DFT results

VNbN$_{2}$ [#44] by PBEsol → electronic density of states near the Fermi level (within about 0.2 eV) 0.160 states/eV per atom, Fermi-surface average of v$_{F}$ 2.642 10⁵ m/s
La5Ag2Zn [I4/mcm], neutral La-on-Ag antisite, 32-atom cell by MS1 → electronic density of states near the Fermi level (within about 0.4 eV) 1.066 states/eV per atom
Cu$_{2}$Ag$_{4}$AsPSe$_{8}$ [#5] by PBEsol → formation energy referenced to the I$\bar{4}$ phases of Ag$_{2}$CuPSe$_{4}$ and Ag$_{2}$CuAsSe$_{4}$ 2.159 meV per atom
IrCa$_{4}$O$_{6}$ [#167], $\mathrm{Sb_{Ca}}$ (8-fold site), 1 in 16 by r²SCAN → lattice parameter a 9.343 Å, unit cell dimension c 11.12 Å, mean dopant-site bond length (CN = 8) 2.517 Å, relative change in volume per atom 0.677 %
Sn$_{3}$NiPd$_{2}$La$_{3}$ [#189], (10$\bar{1}$0)-oriented surface, 6.6 Å film by optPBE-vdW (remark: doubtful: it includes the strain energy of another functional's geometry) → surface formation energy 1.14 J m-2
Pd$_{3}$Co$_{3}$Fe$_{2}$ [#156], (11$\bar{2}$0)-oriented surface, 6.6 Å film by PBEsol → surface formation energy 2.19 J m-2
NbPdGe [Pnma] by PBEsol → average volume per atom 15.5 Å3/atom
BiSbSeTe$_{2}$ [#166], freestanding sheet, 1 layer by MS0 → direction-averaged hole mass m$_{h}$ (harmonic mean) 0.276 m0
AlGa$_{5}$N$_{6}$ [#25] by r²SCAN → lattice parameter a 3.166 Å, unit cell dimension b 9.499 Å, unit cell dimension c 4.474 Å
AlIn$_{5}$N$_{5}$As [#156], $\mathrm{Si_{Al}}$, 1 in 4 by r²SCAN (remark: doubtful) → substitution energy 0.98 eV
ordered HgSe$_{0.5}$Te$_{0.5}$ [#31], (100)-oriented surface, 6.7 Å film by r²SCAN → surface formation energy 0.18 J m-2
HfRhPdSn [F-43m], (110) surface, 4.6 Å film by HSE06 → calculated electronic band gap 0.00 eV